First-principles data

[LDA on r2SCAN+rVV10 geometries] free-standing (011) slab of polar orthorhombic (Pca21) Hf0.5Zr0.5O2 with 8 cation layers, P ∥ c, alternating Hf/Zr planes, 1 NH3(ads)/37 Å² on each face (remark: not checked against measurements; includes the effect of the field from its faces' net charge; the bare film is only metastable; it may have no barrier to the lower form; only metastable): ΔE_ads per NH3 vs. the bare slab (exothermic if negative) = -1.539 eV
[PBEsol on r2SCAN+rVV10 geometries] a free-standing (010) film of 6 cation layers cut from polar orthorhombic (Pca21) ZrO2, polar axis c, with 2 × (O replaced by 2 F) on each face per 27 Å² cell (remark: not checked against measurements; the bare film is only metastable; it may have no barrier to the lower form; only metastable): reaction energy relative to the bare film per O replaced by 2 F, consuming HF and releasing H2O (negative if favorable) = -2.216 eV